As$_3$H$_2$NaO$_9$ in #2; r2SCAN; calculated band-gap energy: 3.8 eV
Pu2NSCl2 in Pmc21; HSE06; calculated band-gap energy: 1.1 eV
RbFe(CO3)2 in R-3; HSE06; calculated band-gap energy: 3.5 eV
NdBr2Cl in Cmcm; HSE06 (remark: 4f levels left out); calculated band-gap energy: 4.1 eV
Cs2HgOH in P21/m; r2SCAN+rVV10; calculated band-gap energy: 0.0 eV
C14H18Cl3NO2S in P21; r2SCAN+rVV10; calculated band-gap energy: 3.8 eV
AgGaSe$_4$Si in #82; HSE06; calculated band-gap energy: 2.6 eV; vs observed: AgGaSe4Si (orthorhombic): band gap = 2.33 eV (300 K)
CeRb$_2$S$_4$U in #10; HSE06; calculated band-gap energy: 0.8 eV
Ba$_2$Be$_2$P$_4$U in #12; HSE06; calculated band-gap energy: 0.0 eV
FeMn$_2$MoO$_6$ in #1; HSE06; calculated band-gap energy: 1.2 eV
SSbY in #139; HSE06; calculated band-gap energy: 0.0 eV
CrPSSe$_3$ in #12; r2SCAN+rVV10; calculated band-gap energy: 0.8 eV
Y2CuAuSi2 in P-6m2; r2SCAN; calculated band-gap energy: 0.0 eV
Ba$_2$CuO$_7$Si$_2$ in #15; HSE06; calculated band-gap energy: 3.9 eV
MgO$_3$Te in #62; HSE06; calculated band-gap energy: 4.7 eV
CuPt$_2$Rh in #166; r2SCAN; calculated band-gap energy: 0.0 eV